compound	space group	system	theory	ionization potential [eV]
Lu₂Zr₂O₇	No. 12	(110)-oriented surface, film thickness 10.9 Å	r2SCAN	6.8
In₃P₂As	No. 5	(100)-oriented surface, film thickness 6.3 Å	PBEsol	5.1